compound & system & method & remark & result \\
\hline
gaseous AlCl(OH)2 & name: chlorodihydroxoaluminium & ωB97M-V//ωB97X-D3(BJ) & not checked against measurements & vertical ionization potential 11.97 eV; adiabatic IE 11.09 eV; EA (adiabatic) 0.33 eV; negative-ion vertical detachment energy 1.65 eV \\
gaseous Zn(iPr) & name: isopropylzinc & PBE0-D3(BJ)//ωB97X-D3(BJ) & not checked against measurements & vertical ionization potential 6.86 eV; adiabatic IE 6.75 eV; EA_vert 0.63 eV; EA (adiabatic) 0.72 eV; negative-ion vertical detachment energy 0.76 eV \\
gaseous Ru(C6H6)(cod) & name: (benzene)(1,5-cyclooctadiene)ruthenium & r²SCAN-D4//ωB97X-D3(BJ) & not checked against measurements & vertical ionization potential 6.71 eV; adiabatic IE 6.16 eV \\
gaseous Re(NH2) & name: amidorhenium & ωB97M-V//ωB97X-D3(BJ) & not checked against measurements & vertical ionization potential 7.39 eV; adiabatic IE 7.34 eV; EA_vert 0.48 eV \\
gaseous AlCl(SH) & name: chloro(sulfanyl)aluminium & CCSD(T)//ωB97X-D3(BJ) & not checked against measurements & vertical ionization potential 8.34 eV; adiabatic IE 7.48 eV; EA_vert 1.71 eV; EA (adiabatic) 2.17 eV; negative-ion vertical detachment energy 2.59 eV \\
gaseous SiMe2(NEtMe) & name: (ethylmethylamido)dimethylsilicon & B2GP-PLYP-D3(BJ)//ωB97X-D3(BJ) & not checked against measurements & vertical ionization potential 6.29 eV; adiabatic IE 5.31 eV; EA_vert 0.13 eV; EA (adiabatic) 0.76 eV; negative-ion vertical detachment energy 1.52 eV \\
gaseous HfS2 & name: hafnium disulfide & PBE0-D3(BJ)//ωB97X-D3(BJ) & not checked against measurements & vertical ionization potential 8.41 eV; adiabatic IE 8.08 eV; EA_vert 2.43 eV; EA (adiabatic) 2.49 eV; negative-ion vertical detachment energy 2.68 eV \\
gaseous 1,3-C4H6 & name: 1,3-butadiene & CCSD(T)//ωB97X-D3(BJ) & - & vertical ionization potential 9.28 eV; adiabatic IE 9.03 eV \\
gaseous Mg(OH)(OtBu) & name: (tert-butoxo)(hydroxo)magnesium & PBE0-D3(BJ)//ωB97X-D3(BJ) & not checked against measurements & vertical ionization potential 9.03 eV; adiabatic IE 8.62 eV; EA (adiabatic) 0.53 eV; negative-ion vertical detachment energy 1.30 eV \\
gaseous TaHCl4 & name: tetrachlorohydridotantalum & B2GP-PLYP-D3(BJ)//ωB97X-D3(BJ) & not checked against measurements & vertical ionization potential 10.67 eV; adiabatic IE 9.46 eV; EA_vert 1.69 eV; EA (adiabatic) 2.07 eV; negative-ion vertical detachment energy 2.51 eV \\
gaseous Rh(OMe)2 & name: dimethoxorhodium & B2GP-PLYP-D3(BJ)//ωB97X-D3(BJ) & not checked against measurements & vertical ionization potential 8.50 eV; adiabatic ionization energy (rearranged cation) 6.85 eV; EA_vert 1.04 eV; adiabatic electron affinity (rearranged anion) 1.79 eV; vertical detachment energy of the rearranged negative ion 2.20 eV \\
gaseous Ga(tBu)3 & name: tris(tert-butyl)gallium & B2GP-PLYP-D3(BJ)//ωB97X-D3(BJ) & - & vertical ionization potential 7.95 eV \\
gaseous HfMe(NMe2)2 & name: bis(dimethylamido)(methyl)hafnium & r²SCAN-D4//ωB97X-D3(BJ) & not checked against measurements & vertical ionization potential 5.86 eV; adiabatic IE 5.59 eV; EA_vert 0.08 eV; EA (adiabatic) 0.09 eV; negative-ion vertical detachment energy 0.20 eV \\
gaseous SiHFI & name: fluoroiodosilyl radical & CCSD(T)//ωB97X-D3(BJ) & not checked against measurements & vertical ionization potential 8.66 eV; EA_vert 1.53 eV; EA (adiabatic) 2.38 eV; negative-ion vertical detachment energy 2.99 eV \\
gaseous WOF4(AsH3) & name: (arsine)tetrafluorooxotungsten & PBE0-D3(BJ)//ωB97X-D3(BJ) & not checked against measurements & vertical ionization potential 11.16 eV; adiabatic IE 9.68 eV; EA_vert 1.44 eV; EA (adiabatic) 2.02 eV; negative-ion vertical detachment energy 2.67 eV \\
gaseous SnCl(NH2)3 & name: triamidochlorotin & CCSD(T)//ωB97X-D3(BJ) & not checked against measurements & vertical ionization potential 10.04 eV; adiabatic IE 8.92 eV; EA (adiabatic) 0.77 eV; negative-ion vertical detachment energy 2.29 eV \\
gaseous SeOF3 & name: trifluorooxoselenium & ωB97M-V//ωB97X-D3(BJ) & not checked against measurements & vertical ionization potential 12.27 eV; adiabatic IE 10.30 eV; EA_vert 4.06 eV; negative-ion vertical detachment energy 5.72 eV \\
gaseous Ru(dmae) & name: (2-dimethylaminoethoxo)ruthenium & ωB97M-V//ωB97X-D3(BJ) & not checked against measurements; a ground state's spin is unsure & vertical ionization potential 5.75 eV; adiabatic IE 5.70 eV; EA (adiabatic) 0.40 eV \\
gaseous CuBr & name: copper monobromide & B2GP-PLYP-D3(BJ)//ωB97X-D3(BJ) & includes a large, rough spin-orbit shift & vertical ionization potential 9.55 eV \\
gaseous B(OiPr)2 & name: diisopropoxoboron & PBE0-D3(BJ)//ωB97X-D3(BJ) & not checked against measurements & vertical ionization potential 7.57 eV; adiabatic IE 5.57 eV; EA_vert 0.02 eV; EA (adiabatic) 0.34 eV; negative-ion vertical detachment energy 0.73 eV \\
gaseous InH(NMe2) & name: (dimethylamido)hydridoindium & PBE0-D3(BJ)//ωB97X-D3(BJ) & not checked against measurements & vertical ionization potential 7.57 eV; adiabatic IE 6.48 eV; EA_vert 1.08 eV; EA (adiabatic) 1.60 eV; negative-ion vertical detachment energy 1.85 eV \\
gaseous Mo(NtBu) & name: (tert-butylimido)molybdenum & CCSD(T)//ωB97X-D3(BJ) & not checked against measurements; a ground state's spin is unsure; spin-contaminated & vertical ionization potential 6.06 eV; adiabatic IE 6.04 eV; EA_vert 0.36 eV; EA (adiabatic) 0.77 eV \\
gaseous CHF2CHF2 & name: 1,1,2,2-tetrafluoroethane & B2GP-PLYP-D3(BJ)//ωB97X-D3(BJ) & - & vertical ionization potential 12.84 eV; adiabatic IE 11.51 eV \\
gaseous CdBr & name: cadmium monobromide & CCSD(T)//ωB97X-D3(BJ) & not checked against measurements & vertical ionization potential 8.51 eV; adiabatic IE 8.45 eV; EA_vert 2.17 eV; EA (adiabatic) 2.44 eV; negative-ion vertical detachment energy 2.80 eV \\
gaseous Hf(SiH3)Cl3 & name: trichloro(silyl)hafnium & ωB97M-V//ωB97X-D3(BJ) & not checked against measurements & vertical ionization potential 9.81 eV; adiabatic IE 9.06 eV; EA_vert 1.04 eV; EA (adiabatic) 1.38 eV; negative-ion vertical detachment energy 2.04 eV \\
gaseous WI3 & name: tungsten triiodide & PBE0-D3(BJ)//ωB97X-D3(BJ) & not checked against measurements & vertical ionization potential 7.65 eV; EA (adiabatic) 2.33 eV \\
gaseous Ge(OMe)3 & name: trimethoxogermanium & B2GP-PLYP-D3(BJ)//ωB97X-D3(BJ) & not checked against measurements & vertical ionization potential 8.13 eV; adiabatic IE 6.97 eV; EA_vert 1.51 eV; EA (adiabatic) 2.48 eV; negative-ion vertical detachment energy 3.30 eV \\
gaseous Si(CH2SiMe3)F3 & name: trifluoro(trimethylsilylmethyl)silane & ωB97M-V//ωB97X-D3(BJ) & not checked against measurements & vertical ionization potential 10.78 eV; adiabatic IE 9.63 eV \\
gaseous Sn(SiMe3)Cl3 & name: trichloro(trimethylsilyl)tin & r²SCAN-D4//ωB97X-D3(BJ) & not checked against measurements & vertical ionization potential 9.38 eV; adiabatic IE 8.81 eV; EA (adiabatic) 1.69 eV; negative-ion vertical detachment energy 3.09 eV \\
gaseous GaMe2 & name: dimethylgallium & CCSD(T)//ωB97X-D3(BJ) & not checked against measurements & vertical ionization potential 6.99 eV; adiabatic IE 5.95 eV; EA_vert 0.68 eV; EA (adiabatic) 1.05 eV; negative-ion vertical detachment energy 1.33 eV \\
gaseous i-C4H10 & name: isobutane & B2GP-PLYP-D3(BJ)//ωB97X-D3(BJ) & - & vertical ionization potential 11.48 eV; adiabatic IE 10.25 eV \\
gaseous AlMe2F & name: fluorodimethylaluminium & ωB97M-V//ωB97X-D3(BJ) & - & vertical ionization potential 10.28 eV; adiabatic IE 9.62 eV \\